First-principles data

* N on O's site in amorphous In-Ga-Zn oxide (In:Ga:Zn = 1:4:1): DD-PBE0 (remark: a learned potential made the glass; not checked against measurements, and a related check on crystals missed) spread (1σ) of the +1/-1 defect transition level over sites 0.27 eV, σ[ε(+1/-1) − E_V] over sites 0.19 eV
* the reaction SiCl2* → SiCl* + Cl* on Ni(111): r²SCAN+rVV10//rev-vdW-DF2 (remark: the same calculation in rev-vdW-DF2 missed its lab check) activation barrier relative to the adsorbed reactant 0.15 eV, transition-state energy referenced to the vapour-phase reactant -3.15 eV
* isolated system of one neutral krypton atom and one neutral technetium atom, lowest-energy state found, with respect to the isolated atoms: scalar-relativistic PBE0 (remark: not checked against measurements) interaction energy at a separation of 0.3 Å 9574.6 eV, interaction energy at a separation of 0.35 Å 6400.9 eV, interaction energy at a separation of 0.4 Å 4504.1 eV, interaction energy at a separation of 0.45 Å 3254.7 eV, interaction energy at a separation of 0.5 Å 2320.2 eV, interaction energy at a separation of 0.6 Å 1262.4 eV
* metathesis reaction WO₂Cl₂ + AlH₃ → WH(O)₂Cl + AlH₂Cl in the gas phase: ωB97M-V//ωB97X-D3(BJ) (remark: not checked against measurements) enthalpy change at 298 K from the separated reactants to the singlet activated complex of step 2 of 2 -81.1 kJ/mol
* Ge, F–P defect pair (Fᵢ–P_Ge), at the measured lattice, charge 0, C3v symmetry, local vibrational mode: the highest of 2, 2-fold degenerate: RPBE (remark: the cell may be too small) ω_harm (64-site cell, 1 k-point) 341 1/cm
* Ti(OEt)4 adsorbed on hydroxylated α-Al2O3(0001), with 15.3 bridging OH per nm², non-dissociative adsorption, θ = 0.73 nm⁻²: r²SCAN+rVV10 Bader charge on the adsorbate (net, positive for electron loss) -0.01 e, vacuum-level change caused by the adsorbate -0.44 eV
* iridium (100) surface, bare before adsorption, with 27.2 × 10¹⁴ H atoms/cm² adsorbed, removal of one surface atom as Ir(g), 1.18 nm² slab cell: r²SCAN+rVV10 (remark: not checked against measurements; an upper bound) energy cost of removal at the easiest site found, with any ligands abstracted from the surface 8.73 eV
* RuCp2 adsorbed on bare amorphous InGaZnO4, coverage 0.86 per nm², intact: r²SCAN+rVV10 (remark: one small patch, and a learned potential made the glass; a bond of the surface opens) Bader charge on the adsorbate (net, positive for electron loss) 0.34 e, vacuum-level change caused by the adsorbate -1.81 eV